First-principles data

Formula; Symmetry; Case; measured; Method; Remark; Result
Y5Ge3; P6_3/mcm, #193; chromium-for-germanium substitution, on 1 of 12 sublattice sites; -; PET-OMat-S (machine-learned potential); -; ΔE_sub 3.7 eV
Ca4IrO6; R-3c; Cd substituting for Ir, 1 in 4; -; DFT-r2SCAN; -; "total spin moment per cell 5 μ_B; highest spin moment of any atom 0.873 μ_B"
(10-10) β-SrCN2 surface; -; film thickness 4.6 Å; -; PET-MAD-S 1.6 (machine-learned potential); -; surface energy 1.0 J/m²
Mg2AgF5; Cmcm, #63; neutral fluorine vacancy (site 1 of 3), 48-site supercell; -; DFT-r2SCAN; -; "avg. 1NN radial relaxation around the defect (+ outward, − inward) 0.168 angstrom; largest displacement of a host atom 0.872 angstrom"
MgCd2HgTe4; P3m1; (11-20) surface, 11.5 Å film; -; DFT-HSE06; -; surface energy 0.2 J/m²
beta-cristobalite SiO2; I-42d; -; SiO2 (amorphous, fused silica): band gap = 8.9 eV; HSE06@PBE; -; "calculated width of the largest electronic gap close to E_F 7.642 eV; calculated energy gap between occupied and unoccupied states 7.642 eV"
(11-20) LaPtPdIn surface; R3m, #160; film thickness 9.2 Å; -; HSE12s+SOC; -; calculated bandgap 0.0 eV
Pt2Ni5; C2/m; (100) surface, 7.9 Å film; -; DFT-r2SCAN; -; work function 4.8 eV
(010) TiAu9 surface; C2/m, #12; film thickness 4.0 Å; -; HSEsol; doubtful: it includes the strain energy of another functional's geometry; surface energy 1.3 J/m²
(110) Sc5Pd4Zn surface; P4/mmm, #123; film thickness 6.9 Å; -; optPBE-vdW; -; N(E) within ~0.2 eV of E_F 0.841 states/eV per atom
LiFePO4; Cmcm; -; -; PBEsol+DMFT; -; "highest long-lived on-site d-electron moment in the paramagnetic (PM) phase 3.866 μ_B; largest instantaneous d-electron local moment 3.882 μ_B"
Pt3Zn2; -; (0001)-oriented film, ~11 Å slab cut parallel to the {111} planes of the cubic parent structure; -; DFT-r2SCAN; -; calculated bandgap 0.0 eV
(100) Zr2PtSi2 surface; Immm, #71; film thickness 3.8 Å; -; HSE12; doubtful: it includes the strain energy of another functional's geometry; surface energy 2.4 J/m²
Li3NbO4; I-43m; Sc substituting for Nb, 1 in 4; -; DFT-PBEsol; -; "total spin moment per cell 2 μ_B; highest spin moment of any atom 0.390 μ_B"
Pb4STe3; P4/mmm; -; -; DFT-HSE06; -; calculated bandgap 0.7 eV
NbMo3Se6Te2; P1, #1; bismuth-for-tellurium substitution (next to 1 Mo and 2 Nb), on 1 of 4 sublattice sites; -; HSE06+D3(BJ); doubtful: it includes the strain energy of another functional's geometry; ΔE_sub 0.8 eV